First-principles data

r²SCAN+rVV10 with HSE06 band edges run on P63/mcm Nb5N6(0001) on P-3m1 Mg3Sb2(0001) (remark: this method failed a lab check: a barrier's change between two metals on one substrate) finished: ΦBn = 0.03 eV, ΦBp = 0.49 eV
r²SCAN+rVV10 with HSE06 band edges run on Pm-3m SrMg(100) on Fm-3m LiI(100) (remark: this method failed a lab check: a barrier's change between two metals on one substrate) finished: ΦBn = 1.59 eV, ΦBp = 3.37 eV
HSE06 run on N in place of O at the interface of Au(001) on β-Ga2O3(100), 2.83×10¹⁴ per cm² (remark: an idealized interface; the same calculation in r2SCAN failed its lab check on Si and Ge) finished: electron injection barrier at the contact = 1.17 eV, Schottky barrier height to p-type material, φBp = 3.01 eV
r²SCAN+rVV10 with HSE06 band edges run on bcc Nb(110) contact to cubic KMnF3(110) (remark: this method failed a lab check: a barrier's change between two metals on one substrate) finished: ΦBn = 1.49 eV, ΦBp = 3.59 eV
r²SCAN with HSE06 band edges run on AlN(0001) contacted by LaSe (remark: this method failed its lab check) finished: ΦBn = 0.58 eV, ΦBp = 5.03 eV
r²SCAN+rVV10 with HSE06 band edges run on Cd(0001) on YF3(111) (β-YF3 structure) finished: ΦBn = 3.88 eV
r²SCAN+rVV10 with HSE06 band edges run on Fm-3m Pd(100) on Fd-3m ZnAl2O4(110) (remark: this method failed a lab check: a barrier's change between two metals on one substrate) finished: ΦBn = 2.77 eV, ΦBp = 3.27 eV
r²SCAN+rVV10 with HSE06 band edges run on P63/mmc C(0001) on P-3m1 HfSe2(0001) (remark: this method failed a lab check: a barrier's change between two metals on one substrate) finished: ΦBn = 0.24 eV, ΦBp = 0.76 eV
r²SCAN with HSE06 band edges run on HfMo2 on AlGaAs2(001) (remark: this method failed its lab check) finished: ΦBn = 0.73 eV, ΦBp = 1.01 eV
r²SCAN with HSE06 band edges run on Si(110) contacted by ScRe2 (remark: this method failed its lab check) finished: ΦBn = 0.31 eV, ΦBp = 0.81 eV
r²SCAN+rVV10 with HSE06 band edges run on Fm-3m NbN(100) on F-43m BN(100) (remark: this method failed a lab check: a barrier's change between two metals on one substrate) finished: ΦBn = 4.04 eV, ΦBp = 1.75 eV
r²SCAN+rVV10 with HSE06 band edges run on Cmcm ZrSi2(010) on I41/amd In2S3(001) (remark: this method failed a lab check: a barrier's change between two metals on one substrate) finished: ΦBn = -0.31 eV, ΦBp = 2.24 eV
r²SCAN+rVV10 with HSE06 band edges run on hexagonal SrPd5(10-10) contact to SiC(110) [F-43m] (remark: this method failed a lab check: a barrier's change between two metals on one substrate) finished: ΦBn = 0.74 eV, ΦBp = 1.49 eV
r²SCAN+rVV10 with HSE06 band edges run on 1L h-BN contacted by Ru(11-20) finished: ΦBn = 2.245 eV, ΦBp = 3.376 eV
r²SCAN+rVV10 with HSE06 band edges run on Na(110) on Al2O3(0001) (corundum structure) finished: ΦBn = 2.61 eV
r²SCAN with HSE06 band edges run on 4H-SiC(0001) contacted by Fe (remark: this method failed its lab check) finished: ΦBn = 1.59 eV, ΦBp = 1.55 eV
r²SCAN+rVV10 with HSE06 band edges run on Fm-3m LaMg3(100) on Pnma YScO3(100) (remark: this method failed a lab check: a barrier's change between two metals on one substrate) finished: ΦBn = 1.63 eV, ΦBp = 4.67 eV
r²SCAN with HSE06 band edges run on LaGe on InP(110) (remark: this method failed its lab check) finished: ΦBn = 0.19 eV, ΦBp = 1.15 eV
r²SCAN+rVV10 with HSE06 band edges run on cubic Nb3Pt(110) contact to tetragonal CuAlS2(110) (remark: this method failed a lab check: a barrier's change between two metals on one substrate) finished: ΦBn = 1.56 eV, ΦBp = 1.57 eV
r²SCAN+rVV10 with HSE06 band edges run on hexagonal Mo2GaC(0001) contact to cubic SrO(100) (remark: this method failed a lab check: a barrier's change between two metals on one substrate) finished: ΦBn = 1.42 eV, ΦBp = 3.36 eV
r²SCAN+rVV10 with HSE06 band edges run on Os(0001) on ZnF2(110) (rutile structure) finished: ΦBn = 1.82 eV
r²SCAN with HSE06 band edges run on InAs(110) contacted by GdB6 (remark: this method failed its lab check; 4f levels left out) finished: ΦBn = -0.54 eV, ΦBp = 0.79 eV
r²SCAN with HSE06 band edges run on Si(110) contacted by NiSi, with P segregation (remark: this method failed its lab check) finished: ΦBn = 0.35 eV, ΦBp = 0.77 eV
r²SCAN+rVV10 with HSE06 band edges run on TiAl(101) on CaF2(111) (fluorite structure) finished: ΦBn = 2.74 eV